Calculated properties

compound  case  functional  remark  ΔBE(Hf 4f7/2) vs. the substrate peak [eV]
am-HfO2 with a surface F concentration of 6.7 at./nm²  surface Hf atom (bonded to 6 O, and to Cl of the adsorbate; 3.5 Å below the adsorbate-free surface's top heavy atom) beside reacted Si2Cl6 (split into Cl5FSi2 (with F from the slab, on Hf) and Cl (on Hf)), at a coverage of 0.84/nm²  HSE06 ΔSCF on r²SCAN+rVV10 geometries  its lab check passed, but had no case like this; one small patch, and a learned potential made the glass; the surface is metastable, as it has a lower form; other products may be lower; less sure for a transition metal in a compound  0.35